DFT results

Crystal, Symmetry, Functional, Remark, Elastic constant C44 [GPa]
RuNiSi4, No. 123, MACE-MPA-0 (machine-learned potential), doubtful: it relaxed to a cell whose proportions differ from the given one's by over 8%, 39.34
Ga5As4Sb, No. 160, SevenNet-0 (machine-learned potential), -, 17.91